At the HSE level, a Pt-on-Zr substitution in ordered Hf$_{0.5}$Zr$_{0.5}$O$_2$ [No. 65] (remark: spin-orbit coupling matters here, and is left out; less sure for a partly filled d or f shell; the host's gap may be too narrow) shows a (0/+) level relative to the valence band maximum of 0.83 eV, a (0/+) level's depth below the conduction band minimum of 4.53 eV, a (4-/2-) level relative to the valence band maximum of 4.00 eV and a (4-/2-) level's depth below the conduction band minimum of 1.36 eV.

At the r²SCAN level, a Hf-on-Y substitution in cubic Y$_2$O$_3$ [No. 206] (on the Y site with 6 O neighbours at a mean 2.28 Å, net spin 1 μB at charge 0 and 0 μB at charge -1, in a metastable form at charge 0) (remark: this method missed its lab check) shows a (-/0) level relative to the valence band maximum of 4.62 eV and a (-/0) level's depth below the conduction band minimum of 0.05 eV.

At the rev-vdW-DF2 level, an adsorbed nickel atom on a freestanding β-Sb monolayer (remark: such values missed their lab check) shows a (-/0) level relative to the valence band maximum of 1.48 eV, a (-/0) level's depth below the conduction band minimum of -0.26 eV and a defect level ε(0/-1) with respect to the vacuum level of -3.48 eV.

According to r²SCAN+rVV10, substitutional defect Pb_Mo in an unsupported 2H-MoS$_2$ sheet one monolayer thick (remark: the same atoms are lower as another defect; such values missed their lab check) has a (0/+) level relative to the valence band maximum of 0.18 eV, a (0/+) level's depth below the conduction band minimum of 1.59 eV, a defect level ε(+1/0) with respect to the vacuum level of -5.98 eV, a (-/0) level relative to the valence band maximum of 1.01 eV, a (-/0) level's depth below the conduction band minimum of 0.75 eV and a defect level ε(0/-1) with respect to the vacuum level of -5.15 eV.